[r2SCAN meta-GGA] intermetallic SrZnAl3 [I-4m2]: g(EF) = 0.23 per eV per atom
[r2SCAN meta-GGA] Ti5Pt3O [P63/mcm]: g(EF) = 0.84 per eV per atom
[r2SCAN meta-GGA] scandium titanium platinum nitride (Sc2TiPtN) [P4/mmm]: g(EF) = 0.52 per eV per atom
[r2SCAN meta-GGA] chromium nickel germanide (CrNi15Ge4) [P4/mmm]: g(EF) = 0.58 per eV per atom
[r2SCAN meta-GGA] lanthanum magnesium nickel germanide (La2MgNi3Ge4) [P-4m2]: g(EF) = 0.45 per eV per atom
[r2SCAN meta-GGA] intermetallic TiNbPt2 [Cmmm]: g(EF) = 0.58 per eV per atom
[r2SCAN meta-GGA] intermetallic La3Ag2Al [P-3m1]: g(EF) = 0.89 per eV per atom
[r2SCAN meta-GGA] intermetallic LaGdNi4In2 [Pmm2]: g(EF) = 0.48 per eV per atom
[r2SCAN meta-GGA] intermetallic SrSc2Mg9 [R-3m]: g(EF) = 0.74 per eV per atom
[r2SCAN meta-GGA] intermetallic NpMgPd6 [P4/mmm]: g(EF) = 0.46 per eV per atom
[r2SCAN meta-GGA] Nb5VRu2 [I4/mmm]: g(EF) = 0.53 per eV per atom
[r2SCAN meta-GGA] CrNdOSe2 [C2/m]: g(EF) = 0.064 per eV per atom